Formula & Symmetry & System & Functional & Remark & Result \\
\hline
WPt2Ge3 & Pmc2_1, orthorhombic & neutral Ge vacancy (next to 2 Ge, 5 Pt and 1 W), calculated in a cell of 24 atoms & r2SCAN & - & average displacement of first-nearest-neighbor atoms away from the defect site -0.028 angstrom; largest atomic shift in the host crystal 0.119 angstrom \\
ordered Hf0.75Ti0.25S0.25Se1.75 & P3m1, trigonal & neutral Ti on the Hf site (site 2 of 3), calculated in a cell of 36 atoms & r2SCAN+D3(BJ) & - & average displacement of first-nearest-neighbor atoms away from the defect site -0.075 angstrom; largest atomic shift in the host crystal 0.079 angstrom \\
ZrAuZn4 & P6/mmm & neutral Zn vacancy, 36-atom cell & r2SCAN & - & average displacement of first-nearest-neighbor atoms away from the defect site -0.398 angstrom; largest atomic shift in the host crystal 1.494 angstrom \\
ordered InAs0.25Sb0.75 & Pm, monoclinic & neutral Sb on the In site (site 1 of 4), calculated in a cell of 32 atoms & r2SCAN & - & average displacement of first-nearest-neighbor atoms away from the defect site 0.126 angstrom; largest atomic shift in the host crystal 0.174 angstrom \\
double perovskite K2LiAlH6 & - & neutral Li vacancy, calculated in a cell of 40 atoms & r2SCAN & - & average displacement of first-nearest-neighbor atoms away from the defect site 0.088 angstrom; largest atomic shift in the host crystal 0.088 angstrom \\
Ba2CaMoO6 & C2/m, monoclinic & neutral O vacancy (5-fold site), calculated in a cell of 30 atoms & PBEsol & - & average displacement of first-nearest-neighbor atoms away from the defect site 0.114 angstrom; largest atomic shift in the host crystal 0.894 angstrom \\
Ca2AsI & R-3m, rhombohedral & neutral Ca vacancy, calculated in a cell of 28 atoms & r2SCAN & - & average displacement of first-nearest-neighbor atoms away from the defect site 0.018 angstrom; largest atomic shift in the host crystal 0.088 angstrom \\
K4H3F & Pm-3m, cubic & neutral H vacancy, calculated in a cell of 32 atoms & r2SCAN & - & average displacement of first-nearest-neighbor atoms away from the defect site 0.071 angstrom; largest atomic shift in the host crystal 0.080 angstrom \\
ZrCuGa & Imm2, orthorhombic & neutral Cu vacancy, calculated in a cell of 24 atoms & r2SCAN & - & average displacement of first-nearest-neighbor atoms away from the defect site 0.005 angstrom; largest atomic shift in the host crystal 0.404 angstrom \\
MgLa2TiO6 & C2/m, monoclinic & neutral Mg on the La site, calculated in a cell of 30 atoms & HSE06 & - & average displacement of first-nearest-neighbor atoms away from the defect site -0.286 angstrom; largest atomic shift in the host crystal 0.373 angstrom \\
Sc5AlN6 & Pmmm, orthorhombic & neutral Sc vacancy (site 3 of 3), calculated in a cell of 48 atoms & r2SCAN & - & average displacement of first-nearest-neighbor atoms away from the defect site 0.099 angstrom; largest atomic shift in the host crystal 0.132 angstrom \\
Nb3WMo4 & P4/mmm & neutral Mo vacancy (14-fold site), 32-atom cell & r2SCAN & - & average displacement of first-nearest-neighbor atoms away from the defect site -0.017 angstrom; largest atomic shift in the host crystal 0.063 angstrom \\
MgVRuCo & F-43m, cubic & neutral Ru vacancy, calculated in a cell of 32 atoms & r2SCAN & - & average displacement of first-nearest-neighbor atoms away from the defect site -0.097 angstrom; largest atomic shift in the host crystal 0.259 angstrom \\
W3MoRu12 & Pmm2 & neutral Ru-on-W antisite (site 1 of 3), 32-atom cell & r2SCAN & - & average displacement of first-nearest-neighbor atoms away from the defect site -0.017 angstrom; largest atomic shift in the host crystal 0.023 angstrom \\
MgTiCu4In2 & P4/mmm & neutral In-on-Cu antisite, 32-atom cell & r2SCAN & doubtful: the result may have an error that comes from the set-up or the analysis & average displacement of first-nearest-neighbor atoms away from the defect site 0.060 angstrom \\
SrSb2Se4 & Fdd2, orthorhombic & neutral Sb on the Sr site, calculated in a cell of 28 atoms & r2SCAN & - & average displacement of first-nearest-neighbor atoms away from the defect site -0.047 angstrom; largest atomic shift in the host crystal 0.321 angstrom \\
K2TlCl3 & Immm & neutral Tl-on-K antisite, 30-atom cell & HSE06 & - & average displacement of first-nearest-neighbor atoms away from the defect site 0.057 angstrom; largest atomic shift in the host crystal 0.068 angstrom \\
Ca2SnS4 & Pbam, orthorhombic & neutral Sn vacancy, calculated in a cell of 28 atoms & r2SCAN & - & average displacement of first-nearest-neighbor atoms away from the defect site 0.184 angstrom; largest atomic shift in the host crystal 0.298 angstrom \\
Mg2Pb3S4Se & C2/m & neutral Pb vacancy (next to 3 S and 3 Se), 30-atom cell & r2SCAN & - & average displacement of first-nearest-neighbor atoms away from the defect site 0.071 angstrom; largest atomic shift in the host crystal 0.138 angstrom \\
IrCuIn4 & Fmmm, orthorhombic & neutral Ir vacancy, calculated in a cell of 24 atoms & r2SCAN & - & average displacement of first-nearest-neighbor atoms away from the defect site -0.039 angstrom; largest atomic shift in the host crystal 0.049 angstrom \\
CdIn2GeO6 & R3, rhombohedral & neutral In vacancy (site 1 of 2), calculated in a cell of 40 atoms & r2SCAN & - & average displacement of first-nearest-neighbor atoms away from the defect site 0.175 angstrom; largest atomic shift in the host crystal 0.487 angstrom \\
La3FeAl2O9 & P-3m1, trigonal & neutral La vacancy (site 2 of 2), calculated in a cell of 45 atoms & PBEsol & - & average displacement of first-nearest-neighbor atoms away from the defect site 0.134 angstrom; largest atomic shift in the host crystal 0.167 angstrom \\
Pt4SSe2Te5 & P3m1 & neutral Pt vacancy (site 2 of 4), 36-atom cell & r2SCAN+rVV10 & - & average displacement of first-nearest-neighbor atoms away from the defect site 0.062 angstrom; largest atomic shift in the host crystal 0.206 angstrom \\
ScNi2Si & P6_3/mmc, hexagonal & neutral Ni vacancy, calculated in a cell of 32 atoms & r2SCAN & - & average displacement of first-nearest-neighbor atoms away from the defect site 0.001 angstrom; largest atomic shift in the host crystal 0.148 angstrom \\
CdZnSe2 & C2 & neutral Zn vacancy (site 1 of 3), 36-atom cell & r2SCAN & - & average displacement of first-nearest-neighbor atoms away from the defect site -0.060 angstrom; largest atomic shift in the host crystal 0.110 angstrom \\
Ir6CoGa5 & Immm, orthorhombic & neutral Ir vacancy (8-fold site), calculated in a cell of 24 atoms & PBEsol & - & average displacement of first-nearest-neighbor atoms away from the defect site -0.171 angstrom; largest atomic shift in the host crystal 0.281 angstrom \\
Ti3Ta2Al2C3 & R-3m, rhombohedral & neutral Al on the Ti site (6-fold site), calculated in a cell of 40 atoms & r2SCAN & - & average displacement of first-nearest-neighbor atoms away from the defect site 0.004 angstrom; largest atomic shift in the host crystal 0.021 angstrom \\
ordered CaMg0.5Zn1.5 & P6_3/mmc, hexagonal & neutral Zn on the Ca site, calculated in a cell of 36 atoms & r2SCAN & - & average displacement of first-nearest-neighbor atoms away from the defect site -0.020 angstrom; largest atomic shift in the host crystal 0.863 angstrom \\
SrHfO3 & R-3c & neutral Hf vacancy, 30-atom cell & r2SCAN & doubtful: the cell's symmetry or starting geometry may have kept it from a lower structure & average displacement of first-nearest-neighbor atoms away from the defect site 0.142 angstrom; largest atomic shift in the host crystal 0.410 angstrom \\
Cs2NaInH6 & Fm-3m, cubic & neutral In vacancy, calculated in a cell of 40 atoms & PBEsol & - & average displacement of first-nearest-neighbor atoms away from the defect site -0.176 angstrom; largest atomic shift in the host crystal 2.221 angstrom \\
Ba3LaAu4 & P4/mmm, tetragonal & neutral La on the Ba site (8-fold site), calculated in a cell of 32 atoms & r2SCAN & - & average displacement of first-nearest-neighbor atoms away from the defect site -0.212 angstrom; largest atomic shift in the host crystal 0.213 angstrom \\
ordered W0.5Mo0.5SSe & Pmm2, orthorhombic & neutral Mo on the Se site (next to 2 Mo and 1 W), calculated in a cell of 24 atoms & r2SCAN+rVV10 & - & average displacement of first-nearest-neighbor atoms away from the defect site -0.060 angstrom; largest atomic shift in the host crystal 0.066 angstrom \\